a free-standing (001) film of 3 cation layers cut from monoclinic (P21/c) HfO2, bare by r2SCAN+rVV10 (remark: not checked against measurements; it may have no barrier to the lower form; only metastable; the k-mesh can miss a band edge) => depth of the valence band maximum below the higher of the two surface vacuum levels 7.39 eV, ionization potential (IP) at the face with the lower vacuum level 7.16 eV, electron affinity of the surface with the higher vacuum level 3.29 eV, electron affinity relative to the lower of the film's two vacuum levels 3.06 eV, calculated band gap E<sub>g</sub> (counting any surface states) 4.1 eV
hydrogen interstitial (H_i) in amorphous Ga<sub>2</sub>O<sub>3</sub>, sample #7, 180 atoms by HSE06 (remark: a learned potential made the glass; not checked against measurements; the RPA puts such levels lower in energy) => E<sub>c</sub> − E(+1/-1) between the ground-state sites of the two charge states (q = -1: hydride only) -0.29 eV, energy separation E<sub>C</sub> − E<sub>T</sub> for the +1/-1 transition between the lowest-energy sites of the two charge states 0.14 eV
bare Ru(0001), HfI4 adsorbed on a full inhibitor layer of aniline (bound by aniline → C6H6N* + ½ H2; 1.9 per nm²), 1.57 nm² cell by transition-state theory on r2SCAN+rVV10 (remark: not checked against measurements; with estimated vibrations) => Arrhenius activation energy of molecular desorption at 250 °C 1.92 eV, log₁₀ of the Arrhenius prefactor for desorption of the intact molecule, in s⁻¹, at 250 °C 18.5, log10 of the molecular desorption rate constant in s⁻¹ at 150 °C -4.4, log10 of the molecular desorption rate constant in s⁻¹ at 250 °C 0.0, log10 of the molecular desorption rate constant in s⁻¹ at 350 °C 2.9
elementary step Co(CO)<sub>2</sub>* + * → Co(CO)* + CO* on Si-terminated CoSi<sub>2</sub>(111) by harmonic transition-state theory on rev-vdW-DF2 (remark: this method missed its lab check on barriers) => log10(k<sub>f</sub>/s⁻¹) at 200 °C 12.1, log10(k<sub>f</sub>/s⁻¹) at 300 °C 12.2, log10(k<sub>f</sub>/s⁻¹) at 400 °C 12.3, base-10 logarithm of the per-site reverse rate constant in s⁻¹ at 300 °C and unit coverages 8.6
polar orthorhombic (Pca21) ZrO2 with Mg on 3.12% of the cation sites and compensating vacancies on 1.56% of the O sites, stress-free, one quasi-random Zr31MgO63 cell, uniform polarization reversal through the tetragonal structure by LDA (remark: not checked against measurements) => energy barrier for polarization reversal 26.3 meV per formula unit, energy difference between the reversed and initial states at fixed dopant positions 7.4 meV per formula unit, half of the polarisation reversal 2P_s along the c-axis 51.7 μC cm⁻²
amorphous In-Ga-Zn oxide (In:Ga:Zn = 2:1:2), O atom (of a hydroxyl; neighbours Ga at 2.02 Å (which has 5 O), Ga at 2.02 Å (5 O), Zn at 2.29 Å (5 O); H at 0.971 Å; 0.97 Å from the defect) at interstitial H (charge -1; as a hydroxyl; nearest metals Ga at 2.5 Å, Ga at 2.6 Å, Zn at 2.7 Å, Zn at 2.7 Å and Zn at 3.0 Å) by LAK ΔSCF on r2SCAN geometries (remark: a learned potential made the glass; it may ionize in a larger cell; metals trap two of the electrons, and in HSE06 such forms are almost never as stable as charge +1; includes a lasting rearrangement of the glass; without the cell's charged background, about 0.2 eV higher per unit of positive charge) => XPS chemical shift ΔE<sub>b</sub> of the O 1s level relative to its mean in the defect-free film 1.48 eV
TiO<sub>2</sub>(001) (anatase, hydroxylated, terminal OH at 4.7 nm⁻²), O atom (in ClMoO2; bonded to Mo, and to Ti of the surface) of the adsorbed product of the step O-H* + MoO2Cl2 → O-MoO2Cl* + HCl, coverage 0.78 × 10¹⁴ cm⁻² by r2SCAN on r2SCAN+rVV10 geometries (remark: the real surface's full reconstruction is left out; the product may have lower forms) => initial-state Bader charge of O (no core hole) -0.99 e, atoms-in-molecules (AIM) charge on O with the core vacancy present and its charge counted -0.66 e, number of electrons gained by the adsorbate on core-hole formation from Bader analysis, which overestimates the charge transfer 0.41
gaseous LaCl3(NHMe2)⁺, doublet, in loosely held pieces, cation of: trichloro(dimethylamine)lanthanum by ωB97X-D3(BJ) => zero point energy (ZPE) 2.584 eV